Q: What does DFT (r2SCAN) give for the (01-12) surface of Be2PH (space group R-3m)?
A: The ionization energy is 5.92 eV.

Q: What does DFT (r2SCAN) give for the (101) surface of scheelite-type PbWO4 (space group I41/a)?
A: The ionization energy is 6.24 eV.